- elementary step Al(C2H5)F* + * → Al(C2H5)* + F* on Ni2Al3(10-11) with Al termination: r²SCAN+rVV10//rev-vdW-DF2 (remark: this method puts whole depositions too far uphill) reaction energy (each species adsorbed separately) -0.26 eV
- hexagonal lanthanum oxide [P-3m1, no. 164], Co_La center, charge 0, spin 2, about Cs symmetry, nucleus: Co with 4 O at 1.83 to 1.95 Å, part of the defect and with the most spin: r²SCAN on HSE06 geometries (remark: not checked against measurements) quadrupole coupling eQVzz/h of ⁵⁹Co 115 MHz
- gas-phase ligand exchange NbH3Cp2 + AlH3 → NbH4Cp + AlH2Cp: PW6B95-D3(BJ)//ωB97X-D3(BJ) (remark: not checked against measurements) reaction enthalpy at 298 K 222.5 kJ/mol
- w-aluminum nitride, Ir_Al center, charge -1, spin 3/2, about C3v symmetry, nucleus: Al with 4 N at 1.89 Å, 5.12 Å from the atom with the most spin: PBEsol on HSE06 geometries (remark: the isotropic part lacks core polarization) isotropic ²⁷Al hyperfine coupling a 3.79 MHz, axial ²⁷Al hyperfine coupling b (A∥ = a + 2b) 0.40 MHz
- zinc-blende gallium phosphide, Ga_i center, total magnetic moment 0 μB for q = +1 and 1 μB for q = 0: HSE06 hybrid DFT (remark: one charge is never the lowest (negative U)) mass-weighted displacement ΔQ between the charge states (+1/0) 11.78 amu^½ Å, largest displacement of an atom between the charge states (+1/0) 1.18 Å
- the reaction cyclo[CH2CH2CHCHCH2CHCHCH]* + O* → cyclo[CCH2CH2CHCHCHCH2CH]* + OH* on Ir(100): r²SCAN+rVV10//rev-vdW-DF2 (remark: not checked against measurements) reaction energy (each species adsorbed separately) -0.24 eV
- S substituting for Al at the coincidence interface of Al-terminated θ-CuAl2(001) with N-terminated WC-type TaN(0001), one solute atom per 1.08 nm², matched at 3:15 surface cells, rotated by 15°, TaN strained by 0.1% and -3.7%: RPBE (remark: not checked against measurements; an idealized interface, with no sites tried inside the TaN; the solute relaxes over 1 Å off that site) segregation energy from a substitutional site in bulk CuAl2 (negative if bound) (most stable site) -1.35 eV
- α-quartz SiO2 [P3221], Al on Si's site next to F on O's site, in its lowest form at each charge: HSE06 hybrid DFT (remark: the pair may not be bound; its two charges lie on unlike sites or axes; not checked against measurements) transition level above valence band (0/-2) 6.69 eV
- C on O's site near the interface of amorphous SiO2 on β-Ga2O3(-201), 3.2 Å from interface 1 on the β-Ga2O3 side: TASK (remark: one site in one model; a metastable level in HSE06; includes a wider rearrangement of the stack; an unsure charge correction; the same calculation in HSE06 missed its lab check) transition level above valence band of β-Ga2O3 (+4/+3) 3.84 eV
- amorphous InGaZnO4 surface with OH at an areal density of 6.9 nm⁻², Si atom (in C8H23N2Si; bonded to 2 H and 2 N, and to O of the surface) of reacted SiH2(NEt2)2 (turned into C8H23N2Si (with H from the slab, on Ga and O)), adsorption density 0.43 nm⁻²: PBEsol ΔSCF on r²SCAN+rVV10 geometries (remark: its lab check passed, but had no case like this; one small patch, and a learned potential made the glass; the surface is metastable, as it has a lower form; other products may be lower) core-level Si 2p3/2 binding energy (from the vacuum level of the adsorbate-free surface, calibrated to one measured line) 105.98 eV
- sublimation 2 Pr(C2H12B2N)3(s) → Pr2B12C12H72N6(g) (C2H12B2N has SMILES [BH3-][N+]([BH3-])(C)C), 1D chain structure, P21/c, 4 f.u. per primitive cell: rev-vdW-DF2 (remark: this method missed its lab check on differences between like compounds; this functional's sublimation energies depend on the pseudopotentials) sublimation enthalpy at 298 K 195.0 kJ/mol
- amorphous indium gallium zinc oxide with an atomic ratio of In:Ga:Zn = 2:1:3, Ga atom (bonded to 4 O; 3.24 Å from the defect) at interstitial H (charge +1; as a hydroxyl; nearest metals Ga at 2.4 Å, Zn at 2.6 Å, Zn at 2.7 Å, In at 2.7 Å and Ga at 3.0 Å): HSE06 on r²SCAN geometries (remark: such values missed their lab check; a learned potential made the glass) quadrupole coupling C_Q of ⁷¹Ga -14.1 MHz
- La,Ti-codoped polar orthorhombic (Pca2_1) Hf0.5Zr0.5O2 with La on 12.5% and Ti on 6.25% of the cation sites and compensating vacancies on 3.12% of the O sites, fully relaxed, one Hf13Zr13La4Ti2O62 special quasirandom structure (SQS), single-domain, x_1 along the long axis and x_3 along P, with P referenced to fluorite: DFT-LDA (remark: not checked against measurements; the polar phase is strongly distorted; functionals disagree widely) piezoelectric constant d33 -0.6 pm/V, piezoelectric constant d33,f of a clamped film (along c) 0.45 pm/V
- amorphous indium gallium zinc oxide with an atomic ratio of In:Ga:Zn = 2:1:2, O atom (bonded to 1 In, 1 Ga and 1 Zn; 3.49 Å from the defect) at an O vacancy (charge +2; the missing O was bonded to 3 In and 1 Zn; nearest metals Zn at 2.0 Å, In at 2.2 Å, In at 2.6 Å, Zn at 2.8 Å and In at 3.2 Å): r2SCAN meta-GGA (remark: not checked against measurements; a learned potential made the glass; without the cell's charged background, about 0.2 eV higher per unit of positive charge; with the core hole its sign may differ) initial-state O 1s binding-energy shift (relative to its element's mean in the defect-free film) -0.28 eV, initial-state O 1s binding-energy shift (relative to the same atom without the defect) -0.08 eV
- monoclinic HfO2 [P21/c], P on O's site, threefold O site, charge +1, P relaxed off the site, like an interstitial beside a vacancy, no free-carrier scattering, 1e20 defects/cm³, averaged over directions: r²SCAN + T-matrix and Boltzmann transport (remark: this method missed its lab check on dopants that give free carriers; the defect's scattering is probably a little low; the host's anharmonic force constants fit less well than usual) reduction of the lattice thermal conductivity at 300 K 23 %, added thermal resistivity at 300 K 22 m K/kW
- NbP [I41md], free-standing 1.58 nm diameter [110] nanowire, 58 atoms per repeat, as Nb29P29, 300 K, current along the wire: r2SCAN meta-GGA (remark: not checked against measurements; partly reconstructed from the ideal cut; magnetic here, unlike the bulk, perhaps spuriously; functionals differ widely on its moments) ballistic conductance (Fermi level shifted by -0.2 eV) 5.17 G₀, ballistic conductance (Fermi level shifted by -0.1 eV) 5.24 G₀, ballistic conductance (Fermi level shifted by +0.1 eV) 3.26 G₀, ballistic conductance (Fermi level shifted by +0.2 eV) 4.09 G₀